Simulation summary

Calculations on Pd_{i} in ordered Ga0.125Al0.875N [No. 8] (ordered alloy) with r2SCAN with HSE06 band edges (remark: a lower state may be missing; less sure for a partly filled d or f shell; an unsure finite-size correction; the host's gap may be too narrow) yield a (2+/3+) triple donor level above the valence band of 0.47 eV, a (2+/3+) triple donor level below the conduction band of 4.76 eV, a (1+/2+) double donor level above the valence band of 1.51 eV and a (1+/2+) double donor level below the conduction band of 3.72 eV.
Calculations on Al on Zn's site next to N on O's site in wurtzite ZnO [P63mc] (in its lowest form at each charge) with HSE06 hybrid DFT (remark: the pair may not be bound; not checked against measurements) yield a (0/1+) donor level above the valence band of 0.65 eV, a dε(+1/0)/dP, referenced to the VBM of -18 meV/GPa and a rate of change with pressure of EC − ET for the (+1/0) level of 34 meV/GPa.